First-principles data

1. TlPbLaSe6 (space group I422): r2SCAN meta-GGA formation energy -0.88 eV/atom
2. MnNiCuGe (space group #216): r2SCAN meta-GGA density 8.31 g/cm³, cohesive energy 4.06 eV/atom, states at Fermi level 0.343 per eV per atom
3. KCuWS4 (space group I-4): r2SCAN meta-GGA density 3.89 g/cm³, energy above competing phases -6 meV/atom, cohesive energy 4.36 eV/atom
4. Cs$_{3}$NiO$_{2}$(O$_{2}$)$_{2}$ (space group #15): r²SCAN+U computed band gap 0.47 eV